Calculated properties

the gas-phase ion-pair formation e⁻ + Pt(CO)2(NH3) → Pt(CO)2⁻ + NH3⁺ + e⁻ by B2GP-PLYP-D3(BJ)//ωB97X-D3(BJ) (remark: not checked against measurements) => thermochemical threshold Eth(0 K) 9.67 eV
fluorinated α-Al2O3(0001), with 10.2 F per nm², top Al atom (originally bonded to 3 F and 3 O) carrying 3 HCOO (the surface has 3 F fewer), in a rebuilt form of the surface, 1.37 nm² cell by r2SCAN+rVV10 (remark: the starting site has a lower form; the surface has many rebuilt forms, and lower ones may exist) => Bader atomic charge of Al 2.60 e, net Bader charge of all ligands -2.60 e, Δz(Al), outward positive -0.04 Å, shortest Al–surface bond length 1.87 Å, number of bonds still linking the Al atom to the surface 3
gaseous AsH2Cl, name: chloroarsine by binary-encounter-Bethe (BEB) theory on Hartree-Fock orbitals with an ωB97M-V threshold (remark: not checked against measurements) => Maxwellian electron-impact ionization rate coefficient at Te = 2 eV 2e-16 m³/s, Maxwellian electron-impact ionization rate coefficient at Te = 3 eV 1.7e-15 m³/s, Maxwellian electron-impact ionization rate coefficient at Te = 5 eV 1.2e-14 m³/s, Maxwellian electron-impact ionization rate coefficient at Te = 10 eV 5.9e-14 m³/s
amorphous multicomponent oxide with In, Ga and Zn cations in a mole ratio of 1:4:1, O atom (bonded to 2 Ga and 1 Zn; to 1 In, 2 Ga and 1 Zn without the defect; 3.05 Å from the defect) at interstitial H (charge -1; as a hydroxyl; nearest metals Ga at 2.6 Å, In at 2.7 Å, In at 2.8 Å, In at 2.9 Å and Zn at 2.9 Å) by LAK on r2SCAN geometries (remark: such values missed their lab check; a learned potential made the glass; metals trap two of the electrons, and in HSE06 such forms are almost never as stable as charge +1; includes a lasting rearrangement of the glass) => NQCC C_Q for ¹⁷O 3.95 MHz
interstitial O in a TiN(001)/m-ZrO₂(010)/TiN(001) stack with an excess of 5.5 O per nm², at interface 1, 2.5 Å away from the last atomic plane of the electrode, 9.2×10¹³ cm⁻² by LAK (remark: one site in one model; not checked against measurements) => defect formation energy at the electrode Fermi level, referenced to O₂ molecules -1.86 eV
2H-AlN, Ge-vacancy pair (Ge_Al–V_N), minimum-energy configuration at every charge state by r2SCAN (remark: not checked against measurements) => relaxation volume ΔV_rel of the +2 charge state, Fermi energy at the valence band edge 2.4 Å³, relaxation volume of the defect with charge +2, electron chemical potential at the CBM 15.9 Å³, ∂E^f/∂ε_biax, (001) plane, tensile ε > 0, q = +2, EF = VBM 165 meV/%, dE_f/dε for uniaxial stress ∥ [100] (ε > 0 in tension, q = +2, EF = E_VBM, min. over orientations) 44 meV/%, strain coefficient of the formation energy (tension positive) for uniaxial loading along [100] with free lateral relaxation, most positive over orientations, charge +2, Fermi level at EV 66 meV/%
gas-phase dissociation Pt(CO)2(CNMe) → Pt(CO)(CNMe) + CO, CNMe: methyl isocyanide by PBE0-D3(BJ)//ωB97X-D3(BJ) (remark: not checked against measurements) => bond cleavage energy at 0 K 0.99 eV
(110) surface of silicon with every outermost atom terminated by a single hydrogen atom, etch step (*Si)(*SiH)2SiH + HF(g) → (*Si)(*SiH)SiHF + *SiH2 (HF breaking the Si-Si chain bond), 1.25 nm² slab model by transition-state theory on HSE06-D3(BJ)//r2SCAN+rVV10 with a CCSD(T) cluster correction (remark: r2SCAN+rVV10 missed its lab check on barriers) => log base 10 of the number of barrier crossings per second per open site from the gas at 25 °C and 1 Torr -31.6, log base 10 of the number of barrier crossings per second per open site from the gas at 250 °C and 1 Torr -16.6, log base 10 of the number of barrier crossings per second per open site from the gas at 600 °C and 1 Torr -8.4
monoclinic (P21/c) HfO2 with Nd on 12.5% of the cation sites and compensating vacancies on 3.12% of the O sites, stress-free, one quasi-random Hf28Nd4O62 cell by LDA (remark: not checked against measurements; the polar phase is strongly distorted) => relative energy with respect to the ferroelectric Pca2_1 phase -8.2 meV per formula unit
gas-phase dissociation GaMe2(NSi2H6)⁺ → GaMe2 + NSi2H6⁺ (rearranged) by ωB97M-V//ωB97X-D3(BJ) (remark: not checked against measurements) => dissociation energy at 0 K 1.47 eV
amorphous SiO2 with 4.1 OH per nm², reaction O-[C4H12NSi]* + HfI4 → O-HfI3* + [C4H12NSi]I at a full inhibitor layer of bis(dimethylamino)dimethylsilane (bound by SiMe2(NMe2)2 + H* → SiC4H12N* + C2H7N; 2.1 per nm²), less one molecule per cell,, 1.45 nm² cell, gas at 10 Pa by transition-state theory on HSE06-D3(BJ)//r2SCAN+rVV10 (remark: not checked against measurements; one patch of a glass that a learned potential made; the reference layer relaxed to a lower form; the slab has a lower form; with estimated vibrations) => log10 of the surface reaction rate constant relative to the adsorbed state, k in s⁻¹, T = 250 °C -4.2
unsupported 5-cation-layer (111) slab cleaved from ferroelectric o-ZrO₂ (Pca21), polar axis c, with 1 × (O²⁻ added on the positive face and O²⁻ taken off on the negative face) per 46 Å² cell by one-shot HSE06 on r2SCAN+rVV10 orbitals and geometries (remark: not checked against measurements) => E(parent bulk) − E(monoclinic P21/c bulk) 62.4 meV per cation, Δ(E_vac − E_VBM) relative to the bare film (bulk VBM, mean of the two faces) -1.23 eV
amorphous HfO₂ with 6.7 OH/nm², tetrakis(dimethylamido)hafnium adsorbed on a full inhibitor layer of butanethiol (bound by BuSH + OH* → C4H9S* + H2O; 3.3 per nm²), less one molecule per cell,, 1.19 nm² supercell, gas pressure 10 Pa by transition-state theory on ωB97M-V//r2SCAN+rVV10 (remark: not checked against measurements; one patch of a glass that a learned potential made; with estimated vibrations) => lg θeq for molecular adsorption at 250 °C, with no reactions considered -7.9
gaseous Zn(OiPr), name: isopropoxozinc by B2GP-PLYP-D3(BJ)//ωB97X-D3(BJ) (remark: not checked against measurements; the ion is at best metastable) => IE_ad 8.06 eV
TaI₅/Al₃Ta(110) (Al-terminated) by optB88-vdW//rev-vdW-DF2 (remark: the same calculation in rev-vdW-DF2 missed its lab check; some starts fell apart, so it may be short-lived) => Ead (negative = bound) -2.66 eV, formation energy relative to Ta(s), HI(g) and H₂(g) -6.37 eV
gas-phase reaction BiFCl2 → BiCl2 + F by r2SCAN-D4//PBE0-D3(BJ) (remark: not checked against measurements) => bond-breaking enthalpy at 298 K 407.5 kJ mol⁻¹
sp²-hybridized amorphous BN, one Ar atom, at the bottleneck found in one amorphous cell, encircled by 6 B and 6 N atoms, centered 1.79 Å from the closest unperturbed network atom, Ar and B making the closest contact at 2.42 Å by transition-state theory on r2SCAN+rVV10 (remark: not checked against measurements; the glass is a bond-switching model; uncertain by an order of magnitude or more; a real film may be far more permeable) => base-10 logarithm of the gas permeability of that cell in mol/(m·s·Pa) at 25 °C in the dilute limit -88.7, base-10 logarithm of the gas permeability of that cell in mol/(m·s·Pa) at 200 °C in the dilute limit -61.2, base-10 logarithm of the gas permeability of that cell in mol/(m·s·Pa) at 400 °C in the dilute limit -47.2
amorphous Si₃N₄ with surface densities of 4.3 NH₂ and 4.3 NH per nm², MoO2Cl2 adsorbed on a full inhibitor layer of acetylacetone (enol) (bound by Hacac + NH2* → C5H7O2* + NH3; 3.4 per nm²), 1.16 nm² supercell, gas pressure 10 Pa by transition-state theory on HSE06-D3(BJ)//r2SCAN+rVV10 (remark: not checked against measurements; one patch of a glass that a learned potential made; the slab has a lower form; with estimated vibrations) => lg θeq for molecular adsorption at 400 °C, with no reactions considered -6.7
unsupported 8-cation-layer (110) slab cleaved from ferroelectric o-Hf₀.₅Zr₀.₅O₂ (Pca21), spontaneous polarization along c, Hf/Zr/Hf/Zr plane sequence, top and bottom surfaces each with 3 NH₃ added per 37 Å² by PBEsol on r2SCAN+rVV10 geometries (remark: not checked against measurements) => surface energy per unit area (mean of both faces, relative to the crystal and free NH3 at 0 K) 0.19 J m⁻², E_form from bulk monoclinic P21/c and free molecular NH₃ at 0 K 109.6 meV per cation, E(parent bulk) − E(monoclinic P21/c bulk) 55.8 meV per cation, average adsorption energy E_ads per NH₃ molecule, referenced to the clean slab (negative if favourable) -1.075 eV
gas-phase dissociative electron attachment e⁻ + Zr(CF3)(OMe)3 → Zr(OMe)3⁻ + CF3 by r2SCAN-D4//ωB97X-D3(BJ) (remark: not checked against measurements) => thermochemical threshold Eth(0 K) 2.86 eV
hafnium copper silicide (Hf₄CuSi₄) in C2/m, r2SCAN-optimized geometry with lattice parameters b < c < a by PBEsol => resistivity-mean free path product ρλ in the constant-λ approximation (from the orientationally averaged conductivity) 21.2 ×10⁻¹⁶ Ω m²
reaction NH2* + NH* → NH3* + N* on Mo/N-terminated β-Mo2N(001) by RPBE//rev-vdW-DF2 => reaction barrier referenced to the separately adsorbed reactants 0.94 eV
non-crystalline InGaZnO₄ formed by cooling at 3 kelvin per picosecond, O atom (neighbours In at 2.02 Å (which has 5 O), In at 2.05 Å (5 O), In at 2.17 Å (5 O); 2.24 Å from the defect) at an O vacancy (charge +2; the missing O was bonded to 3 In; nearest metals In at 2.3 Å, In at 2.6 Å, In at 2.7 Å, Ga at 2.8 Å and Ga at 3.1 Å) by LAK with a full core hole on r2SCAN geometries (remark: such values missed their lab check; a learned potential made the glass) => O K-edge XAS onset shift vs. the same atom in the defect-free structure -0.13 eV, shift of the intensity-weighted mean energy of the O K-edge absorption vs. the same atom with the defect absent -0.16 eV
Ru substituting for W at the (112)[1-10] symmetric tilt grain boundary in C11b WSi2, substituting on the most open W site, one solute atom per 0.82 nm² by r2SCAN (remark: not checked against measurements) => solute segregation energy, referenced to a substitutional site in bulk WSi₂ (negative values favour segregation) 0.04 eV